Computed values

dreyerite (bismuth vanadium tetraoxide), nickel substituting for bismuth, 1 out of 8 by BEEF-vdW → calculated maximum bandgap in the neighbourhood of the Fermi energy 1.313 eV, calculated energy of the lowest unoccupied state relative to the highest occupied state 0.331 eV
ordered PtS0.75Se0.75Te0.5 [P1, no. 1] by mBEEF → density of states within about 0.4 eV of the Fermi energy 0.253 states/eV per atom
Ag2ZnF5 [Cmcm], (001) surface, 10.6 Å film by HSE06 hybrid DFT → calculated band gap 0.00 eV
MnCo2Sn [Fm-3m], Ge substituting for Co, 1 in 16 by DFT (PBEsol) → substitution energy 1.88 eV
NbCoP (niobium cobalt phosphide) [Pnma, no. 62], (010) facet, film thickness 5.4 Å by r2SCAN meta-GGA → mean NN distance 2.312 angstrom, height difference between the highest and lowest nuclei in the film 3.798 angstrom, smallest interatomic separation 2.160 angstrom
B-type yttrium sesquioxide, strontium substituting for yttrium (site 2 of 3), 1 out of 12 by r2SCAN meta-GGA → calculated maximum bandgap in the neighbourhood of the Fermi energy 4.209 eV, calculated energy of the lowest unoccupied state relative to the highest occupied state 0.189 eV; vs expt.: undoped Y2O3 (Ia-3): band gap = 5.8 eV
Au-Sn-Bi compound Au2SnBi2 [P21/m, no. 11] by TM → density of states within about 0.2 eV of the Fermi energy 0.395 states/eV per atom
ordered W0.25Mo0.75STe [Pmm2, no. 25], neutral molybdenum vacancy (next to 2 S and 4 Te), vs. pure elements, 24 atoms/cell by SCAN+rVV10 (remark: doubtful: it includes the strain energy of another functional's geometry) → defect formation energy 4.01 eV